When Ga4Al2SbPAs4 (space group C2, no. 5) is calculated with DFT (r2SCAN) (remark: doubtful: it includes the strain energy of another functional's geometry), the energy of mixing from Ga2AlPAs2 and Ga2AlSbAs2 in the C2 structure is 2.095 meV/atom.